Simulation summary

orthorhombic molybdic anhydride, two-dimensional structure, 2 monolayers | optB88-vdW | electron affinity 7.02 eV; vs observed: MoO3 (Pnma): electron affinity = 6.4 eV
tellurium-I, (0001) slab, 11.9 Å thin film | SCAN | electron affinity 5.48 eV; vs observed: Te (hexagonal, P3121): electron affinity = 4.44 eV
HfPtS4 in C2/m, sheet, 2 layers | r2SCAN+D3(BJ) | electron affinity 5.28 eV
ordered Cs0.5K0.5Br in #166, (11-20) slab, 9.9 Å thin film | PBE+D3(BJ) | electron affinity 1.60 eV
zinc-blende boron monophosphide in #216, (110) slab, 11.2 Å thin film | PBE+D3(BJ) | electron affinity 5.33 eV
MgZn3O4 in Amm2, (010) surface, 7.9 Å film | GGA-PBE | electron affinity 5.79 eV
WMoSe2Te2 in Cm, sheet, 2 layers | HSE06@PBE | electron affinity 3.45 eV
Li2ScInO4 in #119, (100) slab, 10.6 Å thin film | HSE | electron affinity 2.10 eV